According to r²SCAN, Rb2PN5 (Fmmm) (remark: doubtful) has a harmonic mean of the directional hole effective masses of 8.928 mₑ.
At the r²SCAN+rVV10 level, RbFeO6Cl (P312) shows a harmonic mean of the directional hole effective masses of 2.179 mₑ and a largest local spin magnetic moment μ_spin of 1.677 μ_B.
At the vdW-DF2 level, Al2 Ga1 N1 P2 (Imm2) (remark: doubtful) shows a harmonic mean of the directional hole effective masses of 0.602 mₑ.
According to GGA-PBEsol, RaAl2H6 (R3m) has a harmonic mean of the directional hole effective masses of 0.951 mₑ.
According to r²SCAN+D3(BJ), P2Se3 (P-3m1) (remark: doubtful: the gap is so narrow that the bands may be inverted) has a harmonic mean of the directional hole effective masses of 0.329 mₑ.
According to EV93, As1 Au1 O4 Pb1 (P-1) (remark: doubtful) has a harmonic mean of the directional hole effective masses of 1.954 mₑ.
At the TM level, Na2TlTaSe4 (I-42m) shows a harmonic mean of the directional hole effective masses of 0.680 mₑ.
According to GGA-PBEsol, Al3P2As (Cm) has a harmonic mean of the directional hole effective masses of 0.332 mₑ, a VRH shear modulus G of 43.59 GPa, a Hill-averaged Young's modulus of 111.0 GPa, a ν (Hill average) of 0.274 and an empirical-model Hv of 6.582 GPa.
According to DFT-LDA, Cd1 Pb2 S2 Se1 (Cm) has a harmonic mean of the directional hole effective masses of 0.396 mₑ.
At the GGA-PBEsol level, Br5 Cl1 Ga2 Rb2 (P1) (remark: doubtful) shows a harmonic mean of the directional hole effective masses of 1.889 mₑ.
According to r²SCAN, Cl6 K1 Na1 Zr1 (I-4) (remark: doubtful) has a harmonic mean of the directional hole effective masses of 2.191 mₑ.
At the r²SCAN level, Al5 As1 Sb4 (I-4) shows a harmonic mean of the directional hole effective masses of 0.215 mₑ.
At the r²SCAN+D3(BJ) level, Ca2 I1 O6 Tl1 (R3) (remark: doubtful) shows a harmonic mean of the directional hole effective masses of 4.433 mₑ.
At the mBJ level, NaSr2LaS4 (P2/m) shows a harmonic mean of the directional hole effective masses of 1.284 mₑ.
At the r²SCAN level, BaTa2Se6 (P-31m) shows a harmonic mean of the directional hole effective masses of 0.525 mₑ.
According to SCAN, Mg1 O4 W1 (Cmcm) has a harmonic mean of the directional hole effective masses of 1.407 mₑ.